## Mn at the Σ9 (221)[1-10] symmetric tilt grain boundary in bcc Mo, 1.12 at/nm² of solute
RPBE results
remark: the same calculation in r2SCAN missed its lab check
segregation energy from its most stable site in bulk Mo (negative if bound) (most stable site): -1.11 eV